According to r2SCAN-D4/SMD//B3LYP-D4, the aqueous cleavage of the Ti-N bond of TiF3-NHTi(OH)3 (a cluster model of the oxidised surface of a nitride of Ti) by OH⁻ (3 further explicit waters, etchant at 1 mol/L, hydrolysis) (remark: this method missed its lab check; no saddle was found, so a constrained structure stands in for it; includes the metal's uptake of water; the metal may hold too few waters; forms with a further bridge, which can be much lower, were left out) has a Gibbs energy of the transition state relative to the separated reactants (Ti-N breaks, 25 °C) of -115.7 kJ/mol.

According to HSE06-D3(BJ)//r2SCAN+rVV10, a neutral N atom on Si's site in H-covered Si(001)-2×1, strained by −3.0% in its plane (2.22 nm² cell) (remark: includes a rearrangement of the surface; its k-points omit Γ, so the gap may be too wide) has a calculated gap of the thin slab with its surface states (with N in the fourth atomic layer (between the dimer rows)) of 1.27 eV, a highest occupied level of the slab (with N in the fourth atomic layer (between the dimer rows), relative to vacuum) of -5.06 eV, a lowest unoccupied level of the slab (with N in the fourth atomic layer (between the dimer rows), relative to vacuum) of -3.79 eV, a calculated gap of the thin slab with its surface states (with N in the sixth atomic layer) of 1.10 eV, a highest occupied level of the slab (with N in the sixth atomic layer, relative to vacuum) of -4.85 eV and a lowest unoccupied level of the slab (with N in the sixth atomic layer, relative to vacuum) of -3.75 eV.

According to PBEsol on r2SCAN geometries, the Si primary knock-on atom (PKA) in SiO2 (α-quartz prototype, PKA CN = 4 (O), N = 180 atoms, T = 0 K, v0 along [-0.06 -0.94 1 0.29], 48° to a PKA→neighbor bond, impact parameter b = 1.2 Å for O 1.1 Å downrange, E_PKA = 35.7 eV, single run) (remark: not checked against measurements) has an energy stored in the relaxed damage of 11.26 eV.

According to HISS, Au on Hf's site in HfZrO4 (Pc) (net spin 0 μB at charge -1 and 1 μB at charge -2) (remark: such values missed their lab check) has an emission width at 0 K (electron capture at charge -1) of 0.69 eV.

According to rev-vdW-DF2, Cr adatom on free-standing monolayer phosphorene (remark: the same atoms are lower as another defect; not checked against measurements) has a binding energy of the free neutral atom to the sheet (positive if bound) of 1.94 eV.

At the PBEsol on r2SCAN geometries level, substitutional vanadium on the Si site in RuSi (Pm-3m) (rich limits from the elemental reference phases or the onset of spontaneous vacancy formation, neglecting secondary compound phases) (remark: not checked against measurements; the lone guest isn't fully relaxed; a moment differs between the k-meshes) shows a solution energy (Ru-rich, V from bulk V) of -0.13 eV and a solution energy (Si-rich, V from bulk V) of 0.79 eV.

According to binary-encounter-Bethe (BEB) theory on Hartree-Fock orbitals with an ωB97M-V threshold, gaseous Sn(OtBu)4 (name: tetrakis(tert-butoxo)tin) (remark: this method missed its lab check) has a peak total electron-impact ionization cross section of 50.4 Å².

At the PBEsol ΔSCF on r2SCAN geometries level, Al on Si's site next to Cl on C's site in 4H-SiC (P63mc) (4H polytype, charge -2, on the C site with 4 Si at 1.88 to 1.90 Å and the Si site with 4 C at 1.88 to 1.89 Å, atom: Si with 3 C at 1.85 Å and 3 Si at 2.47 to 2.49 Å, 2.6 Å from the defect) (remark: such values missed their lab check; the frozen core may make Si's shifts 10 to 20% too large) shows a core-level Si 2p binding-energy shift (relative to the same site in the perfect crystal) of -1.57 eV and a core-level Si 2p binding-energy shift (relative to the mean over Si's sites in the perfect crystal) of -1.54 eV.